Calculated properties

Crystal  Case  Method  Remark  Result
aminated monoclinic HfO2(001), with 3.8 bridging NH2 and 3.8 bridging OH per nm²  reaction O-H* + HfCl4 → O-HfCl3* + HCl, 1.06 nm² cell, gas at 10 Pa  transition-state theory on optB88-vdW//r²SCAN+rVV10  r2SCAN+rVV10 missed its lab check on sticking probabilities; the slab has a lower form  Arrhenius activation energy of the reaction from the adsorbed state at 250 °C 1.00 eV; log10 of the first-order rate constant for reaction of the adsorbed species, in s⁻¹, at 250 °C 3.1; log kb (base 10, backward reaction, s⁻¹) at 250 °C 2.2; log10 γ (γ = reaction probability per collision) at 250 °C 0.0
Si(100)-(2×1), with one OH and one H on each dimer, and every OH on the same side of the row  reaction O-H* + Ru(tmm)(CO)3 → O-Ru(CO)3(tmm·H)* (Ru(tmm)(CO)3 = tricarbonyl(trimethylenemethane)ruthenium), 1.18 nm² cell, gas at 10 Pa  transition-state theory on rev-vdW-DF2//r²SCAN+rVV10  this method missed its lab check on sticking probabilities  Arrhenius activation energy of the reaction from the adsorbed state at 250 °C 0.92 eV; log10 of the first-order rate constant for reaction of the adsorbed species, in s⁻¹, at 250 °C 3.3; log kb (base 10, backward reaction, s⁻¹) at 250 °C 4.3; base-10 logarithm of the per-site forward rate in s⁻¹ at 250 °C, assuming no reverse reaction -6.0
amorphous MoO3 with 4.1 OH per nm² (a model of molybdenum's native oxide), carrying the product of O-H* + Ru(dmpd)2 → O-Ru(dmpd)* + Hdmpd  reaction Ru(dmpd)* + H2 → RuH(dmpd)* + H* (with that H on an atom that held the fragment), 1.46 nm² cell, gas at 10 Pa  transition-state theory on rev-vdW-DF2//r²SCAN+rVV10  not checked against measurements; from a constrained structure, not a true saddle; one patch of a glass that a learned potential made; the precursor's own reaction is doubtful; with estimated vibrations  Arrhenius activation energy of the reaction from the adsorbed state at 250 °C 1.07 eV; log10 of the first-order rate constant for reaction of the adsorbed species, in s⁻¹, at 250 °C 1.5; log kb (base 10, backward reaction, s⁻¹) at 250 °C 2.5; base-10 logarithm of the per-site forward rate in s⁻¹ at 250 °C, assuming no reverse reaction -6.4
a-Al2O3 (7.2 OH/nm²)  reaction O-H* + MoO2Cl2 → O-MoO2Cl* + HCl at a full inhibitor layer of trimethoxy(phenyl)silane (bound by SiPh(OMe)3 + H* → SiC8H11O2* + CH4O; 1.8 per nm²), 1.11 nm² supercell, gas pressure 10 Pa  transition-state theory on HSE06-D3(BJ)//r²SCAN+rVV10  not checked against measurements; one patch of a glass that a learned potential made; the slab has a lower form; with estimated vibrations  Arrhenius activation energy of the reaction from the adsorbed state at 400 °C 0.92 eV; log10 of the first-order rate constant for reaction of the adsorbed species, in s⁻¹, at 400 °C 6.3; log kb (base 10, backward reaction, s⁻¹) at 400 °C 12.5; log10 γ (γ = reaction probability per collision) at 400 °C -5.5
bare Mo(110)  reaction [C7H5O2]* + MoO2Cl2 → Cl* + [C7H5O2]MoO2Cl* at a full inhibitor layer of benzoic acid (bound by PhCOOH → C7H5O2* + ½ H2; 2.0 per nm²), 1.54 nm² cell, gas at 10 Pa  transition-state theory on optB88-vdW//r²SCAN+rVV10  not checked against measurements; a lower path may exist; from a constrained structure, not a true saddle; the top may be a constrained point on the way into the layer; with estimated vibrations  Arrhenius activation energy of the reaction from the adsorbed state at 400 °C 1.32 eV; log10 of the first-order rate constant for reaction of the adsorbed species, in s⁻¹, at 400 °C 3.3; log kb (base 10, backward reaction, s⁻¹) at 400 °C 9.8; base-10 logarithm of the per-site forward rate in s⁻¹ at 400 °C, assuming no reverse reaction 2.6
bare Cu(111)  reaction AlEt3 → C6H14Al* + H* (by C-H scission; AlEt3 = triethylaluminium) at a full inhibitor layer of aniline (bound by aniline → C6H6N* + ½ H2; 5.4 per nm²), less one molecule per cell,, 1.48 nm² cell, gas at 10 Pa  transition-state theory on r²SCAN+rVV10  not checked against measurements; with estimated vibrations  Arrhenius activation energy of the reaction from the adsorbed state at 250 °C 0.95 eV; log10 of the pre-exponential factor for the reaction from the adsorbed state in s⁻¹ at 250 °C 12.5; log10 of the first-order rate constant for reaction of the adsorbed species, in s⁻¹, at 250 °C 3.4; log kb (base 10, backward reaction, s⁻¹) at 250 °C 10.1; log10 γ (γ = reaction probability per collision) at 250 °C -8.3
clean (100) surface of TiN  reaction RuCpEt(CO)2 → Ru(C5H5)Et(CO)* + CO* (RuCpEt(CO)2 = dicarbonyl(cyclopentadienyl)(ethyl)ruthenium) at a full inhibitor layer of acetylacetone (enol) (bound by Hacac → C5H7O2* + ½ H2; 3.4 per nm²), 1.78 nm² supercell, gas pressure 10 Pa  transition-state theory on rev-vdW-DF2//r²SCAN+rVV10  not checked against measurements; from a constrained structure, not a true saddle; its electronic state is in doubt; with estimated vibrations  Arrhenius activation energy of the reaction from the adsorbed state at 250 °C 4.24 eV; log10 of the first-order rate constant for reaction of the adsorbed species, in s⁻¹, at 250 °C -28.8
F-terminated amorphous SiO2 (4.1 F nm⁻²)  reaction F* + MoOCl4 → Cl* + MoOFCl3, 1.45 nm² supercell, gas pressure 10 Pa  transition-state theory on HSE06-D3(BJ)//r²SCAN+rVV10  r2SCAN+rVV10 missed its lab check on sticking probabilities; a higher saddle may lie on the way; one patch of a glass that a learned potential made; the slab has a lower form  Arrhenius activation energy of the reaction from the adsorbed state at 250 °C 1.44 eV; log10 of the first-order rate constant for reaction of the adsorbed species, in s⁻¹, at 250 °C -1.8; log kb (base 10, backward reaction, s⁻¹) at 250 °C 5.6; log10 γ (γ = reaction probability per collision) at 250 °C -11.4
Cl- and NH-capped β-Si3N4(0001) (6.0 and 6.0 sites/nm², respectively)  reaction MoCl5 → MoCl4(Cl)* + Cl* (in which the surface's Si-Cl bond parts, with what it took from the surface in brackets), 1.50 nm² supercell, gas pressure 10 Pa  transition-state theory on rev-vdW-DF2//r²SCAN+rVV10  this method missed its lab check on sticking probabilities  Arrhenius activation energy of the reaction from the adsorbed state at 250 °C 1.71 eV; log10 of the first-order rate constant for reaction of the adsorbed species, in s⁻¹, at 250 °C -4.7; log kb (base 10, backward reaction, s⁻¹) at 250 °C -4.5; log10 γ (γ = reaction probability per collision) at 250 °C -19.1
O-precovered W(110) (θ = 0.5 ML, threefold hollows, 2×1 structure)  reaction Hf(NMe2)4 → C8H23HfN4* + H* (by C-H scission, on the surface's metal atoms; Hf(NMe2)4 = tetrakis(dimethylamido)hafnium) at a full inhibitor layer of aniline (bound by aniline → C6H6N* + ½ H2; 3.5 per nm²), less one molecule per cell,, 1.70 nm² supercell, gas pressure 10 Pa  transition-state theory on optB88-vdW//r²SCAN+rVV10  not checked against measurements; with estimated vibrations  Arrhenius activation energy of the reaction from the adsorbed state at 250 °C 0.49 eV; log10 of the first-order rate constant for reaction of the adsorbed species, in s⁻¹, at 250 °C 3.4; log10 γ (γ = reaction probability per collision) at 250 °C -4.1
clean ruthenium (0001) surface  reaction [C6H5O3P]H* + Ru(EtCp)2 → [C6H5O3P]Ru(EtCp)* + EtCpH (Ru(EtCp)2 = bis(ethylcyclopentadienyl)ruthenium) at a full inhibitor layer of phenylphosphonic acid (bound by PhPO3H2 → PC6H6O3* + ½ H2; 1.9 per nm²), 1.57 nm² supercell, gas pressure 10 Pa  transition-state theory on optB88-vdW//r²SCAN+rVV10  not checked against measurements; from a constrained structure, not a true saddle; with estimated vibrations  Arrhenius activation energy of the reaction from the adsorbed state at 250 °C 0.78 eV; log10 of the first-order rate constant for reaction of the adsorbed species, in s⁻¹, at 250 °C 5.3; log kb (base 10, backward reaction, s⁻¹) at 250 °C 7.5; base-10 logarithm of the per-site forward rate in s⁻¹ at 250 °C, assuming no reverse reaction 2.1
hydroxylated monoclinic ZrO2(-111) with 4.5 bridging OH nm⁻²  reaction O-H* + MoCl5 → O-MoCl4* + HCl at a full inhibitor layer of ethanol (bound by EtOH + OH* → C2H5O* + H2O; 4.5 per nm²), less one molecule per cell,, 1.33 nm² supercell, gas pressure 10 Pa  transition-state theory on HSE06-D3(BJ)//r²SCAN+rVV10  not checked against measurements; with estimated vibrations  Arrhenius activation energy of the reaction from the adsorbed state at 400 °C 0.10 eV; log10 of the first-order rate constant for reaction of the adsorbed species, in s⁻¹, at 400 °C 12.8; log kb (base 10, backward reaction, s⁻¹) at 400 °C 6.9; log10 γ (γ = reaction probability per collision) at 400 °C 0.0